With PBEsol, we obtain for In2PbP2 in Cmcm, No. 63 a lattice parameter a of 3.225 angstrom, a lattice parameter b of 13.35 angstrom, a unit-cell parameter c of 11.27 angstrom, a volumetric mass density of 6.830 g cm⁻³, an average nearest-neighbor distance ⟨dNN⟩ of 2.573 angstrom and a shortest In–neighbor distance in the first coordination shell of 2.636 angstrom.
Calculations on Sn5C3Ge2 in P3m1, No. 156 with SevenNet-l3i5 (machine-learned potential) yield an E_form of 0.7 eV per atom.
With PBE, we obtain for AuIn in Fm-3m, No. 225 a mean density of states in a window of roughly ±0.2 eV centred on EF of 0.350 states/eV per atom, a shear modulus (VRH average) of 9.21 GPa, a Young's modulus (Voigt–Reuss–Hill average) of 26.31 GPa, a relative energy E_rel (reference: P4/mmm structure) of -56.50 meV/atom and a ν_VRH of 0.428.
Calculations on ZrSiC2 in P3m1, No. 156 with PBE0@PBE yield a computed min. direct gap of 2.202 eV.
Calculations on CuAlSSe in Cc, No. 9 with PBEsol yield a cell volume per atom of 20 Å^3/atom.
Calculations on CsSb2Se4 in P-1, No. 2 (+1% equibiaxial strain in (001)) with r2SCAN yield a hole effective mass (harmonic mean over directions) of 0.602 m0.
With PBE, we obtain for TiWAl6 in P4/mmm, No. 123 (-1.6% equibiaxial strain in (001)) a lattice parameter a of 3.759 angstrom, a unit-cell parameter c of 8.516 angstrom, a volumetric mass density of 5.432 g cm⁻³, an average nearest-neighbor distance ⟨dNN⟩ of 2.658 angstrom, a shortest Ti–neighbor distance in the first coordination shell of 2.658 angstrom and a longest Ti bond length in the first coordination shell of 2.833 angstrom.
Calculations on Sr2ZrTiO6 in Fm-3m, No. 225 with r²SCAN0 yield a computed min. direct gap of 5.124 eV.